DFT results

corundum-type Ga$_2$O$_3$, $\mathrm{Li_{Ga}}$ center by r²SCAN => d$_{NN}$(Li–O) at q = +2 1.80 angstrom, off-centre displacement of the Li atom at charge +2 0.59 angstrom, d$_{NN}$(Li–O) at q = 0 1.86 angstrom, off-centre displacement of the Li atom at charge 0 0.28 angstrom, d$_{NN}$(Li–O) at q = -1 1.86 angstrom, off-centre displacement of the Li atom at charge -1 0.23 angstrom